Crystal  Symmetry  System  Method  Remark  Result
FeNb<sub>6</sub>Sb<sub>2</sub>  P-62m, hexagonal  -  HSE  -  density of states within about 0.2 eV of the Fermi level 0.508 states/eV per atom
C<sub>3</sub>Si<sub>3</sub>Sn<sub>2</sub>  Amm2, orthorhombic  -  HSE  -  density of states within about 0.2 eV of the Fermi level 0.259 states/eV per atom
Al<sub>3</sub>AsN<sub>2</sub>  I-4m2, tetragonal  ε<sub>biax</sub> = +1.5% in the (001) plane  TM  -  density of states within about 0.2 eV of the Fermi level 0.045 states/eV per atom; energy relative to the unstrained cell 1.496 meV/atom; mean in-plane stress, positive in tension 1.463 GPa
PdRuSi<sub>2</sub>  P4mm, tetragonal  -  r²SCAN  -  density of states within about 0.2 eV of the Fermi level 0.521 states/eV per atom; mean Fermi velocity 2.610 10⁵ m/s
Ca2Pd6Ga  C2/m  +2% uniaxial strain along [100]  MGGAC  -  density of states within about 0.2 eV of the Fermi level 0.310 states/eV per atom
IrPdGe  P4/nmm  +2% biaxial strain in the (100) plane  r2SCAN+rVV10  -  density of states within about 0.2 eV of the Fermi level 0.603 states/eV per atom
HgIrF6  R-3  -  LDA  -  density of states within about 0.2 eV of the Fermi level 0.822 states/eV per atom
Ta3CaN  Cmcm  -  r²SCAN  -  density of states within about 0.2 eV of the Fermi level 0.527 states/eV per atom
MnN<sub>2</sub>Pd  I-42d, tetragonal  ε_[100] = -3.6%, uniaxial  v2-sregTM  -  density of states within about 0.2 eV of the Fermi level 0.746 states/eV per atom
AgCrRh<sub>2</sub>  P4/mmm, tetragonal  -  r²SCAN  doubtful: a missing or small moment may come from starting with too little spin, or none  density of states within about 0.2 eV of the Fermi level 0.961 states/eV per atom; shear modulus (Hill average) 76.74 GPa; Young's modulus (Hill average) 203.9 GPa; elastic constant C11 383.3 GPa; elastic constant C12 92.30 GPa; elastic constant C13 146.5 GPa
AsCu<sub>3</sub>S<sub>4</sub>  P-43m, cubic  ε<sub>biax</sub> = -1% in the (111) plane  HSE  -  density of states within about 0.2 eV of the Fermi level 0.096 states/eV per atom
Co<sub>5</sub>Ni<sub>4</sub>Rh  P3m1, trigonal  ε<sub>biax</sub> = -2.25% in the (0001) plane  GGA-PBEsol  -  density of states within about 0.2 eV of the Fermi level 1.089 states/eV per atom; spin polarisation near the Fermi level -55.04 %; largest spin moment on one atom 1.731 μB; energy relative to the unstrained cell 18.98 meV/atom; mean in-plane stress, positive in tension -12.89 GPa
Ti3V2N4  C2/m  -  r2SCAN+rVV10  -  density of states within about 0.2 eV of the Fermi level 0.273 states/eV per atom
Al<sub>2</sub>C<sub>2</sub>TaTi<sub>3</sub>  P3m1, trigonal  biaxially strained by +1.5% in the (10-10) plane, cell otherwise fixed  GGA-PBEsol  -  density of states within about 0.2 eV of the Fermi level 0.376 states/eV per atom; energy relative to the unstrained cell 7.214 meV/atom; mean in-plane stress, positive in tension 5.520 GPa
Mo2Cr3C2  C2/m  -  MS-PBEl  doubtful: the average over energy may be far from the value at the Fermi level itself, and can even change the other way  density of states within about 0.2 eV of the Fermi level 0.662 states/eV per atom
Pt<sub>3</sub>ReSi<sub>4</sub>Y<sub>2</sub>  P-4m2, tetragonal  ε<sub>biax</sub> = +1.5% in the (001) plane  r²SCAN  -  density of states within about 0.2 eV of the Fermi level 0.336 states/eV per atom; energy relative to the unstrained cell 6.044 meV/atom; mean in-plane stress, positive in tension 3.786 GPa